Calculated properties

[PBEsol on HSE06 geometries] Si-I, substitutional aluminum dopant neighboring a cobalt interstitial (Al_Si–Co_i), charge 0, spin 1, about C3v symmetry, nucleus: Si with 3 Si at 2.35 Å, 1 Al at 2.47 Å and 1 Co at 2.70 Å, 2.7 Å from the atom with the most spin, mean of 3 alike (remark: the isotropic part lacks core polarization): Fermi-contact hyperfine coupling a for silicon-29 = -19.5 MHz, ²⁹Si anisotropic HFCC A_aniso (A∥ = A_iso + 2A_aniso) = -3.28 MHz
[r²SCAN on HSE06 geometries] 4H-SiC, silicon-on-carbon antisite defect (Si_C), 4H polytype, charge +1, spin 1/2, on the quasi-cubic site of C, about C1 symmetry, nucleus: Si with 4 C at 1.88 to 1.90 Å, 4.78 Å from the atom with the most spin (remark: rough, as it's sensitive to the k-mesh; the isotropic part lacks core polarization): Fermi-contact hyperfine coupling a for silicon-29 = 6.59 MHz, ²⁹Si anisotropic HFCC A_aniso (A∥ = A_iso + 2A_aniso) = -3.42 MHz
[PBEsol on HSE06 geometries] beta-Si3N4 [P6_3/m, #176], titanium atom occupying a silicon lattice site neighboring a hydrogen interstitial (Ti_Si–H_i), charge 0, spin 1/2, about Cs symmetry, nucleus: Si with 4 N at 1.67 to 1.75 Å, 3.02 Å from the atom with the most spin, mean of 2 alike (remark: the isotropic part lacks core polarization): Fermi-contact hyperfine coupling a for silicon-29 = -25.3 MHz, ²⁹Si anisotropic HFCC A_aniso (A∥ = A_iso + 2A_aniso) = -1.58 MHz
[PBEsol on HSE06 geometries] α-quartz SiO2 [P3_221, #154], tin atom occupying a silicon lattice site neighboring an oxygen vacancy (Sn_Si–V_O), charge -1, spin 1/2, about C1 symmetry, nucleus: Si with 3 O at 1.63 to 1.64 Å, 2.7 Å from the atom with the most spin (remark: the isotropic part lacks core polarization): Fermi-contact hyperfine coupling a for silicon-29 = -795 MHz, ²⁹Si anisotropic HFCC A_aniso (A∥ = A_iso + 2A_aniso) = -28.3 MHz